Simulation summary

With DFT-PBEsol, we obtain for 2H-YCuO2 (remark: doubtful) a directionally averaged hole effective mass (harmonic mean) of 1.630 m₀.

With DFT-r2SCAN, we obtain for trigonal Mg3SeTe2 in P-3m1, #164 a directionally averaged hole effective mass (harmonic mean) of 0.375 m₀, a VRH shear modulus G of 36.67 GPa, a VRH Young's modulus of 89.77 GPa, a polycrystalline Poisson's ratio ν (Hill average) of 0.224 and a longitudinal sound speed in the polycrystalline material of 4.712 km/s.

Calculations on tetragonal Ta2Co2AlSb in I-42d, #122 with DFT-PBEsol yield a directionally averaged hole effective mass (harmonic mean) of 0.589 m₀.

With DFT-PBEsol, we obtain for HfTi3Si2C6 in P3m1 (+2.4% uniaxial strain along [11-20]) (remark: doubtful) a directionally averaged hole effective mass (harmonic mean) of 3.102 m₀.

With WC, we obtain for rhombohedral LiLaSe2 in R-3m, #166 a directionally averaged hole effective mass (harmonic mean) of 0.772 m₀.

Calculations on Zn2MoO4 in C2/c (+2.4% uniaxial strain along [010]) with WC yield a directionally averaged hole effective mass (harmonic mean) of 0.329 m₀.

With r²SCAN+D4, we obtain for tetragonal RbMg4Sb3 in P4/mmm, #123 (ε_[001] = -0.5%, uniaxial) a directionally averaged hole effective mass (harmonic mean) of 0.552 m₀, a strain energy of 0.083 meV/atom and a longitudinal stress in uniaxial tension (+) or compression (−) of -0.173 GPa.

Calculations on a two-dimensional crystal of PbFBr (fixed PbFI cell) with DFT-r2SCAN yield a directionally averaged hole effective mass (harmonic mean) of 0.998 m₀.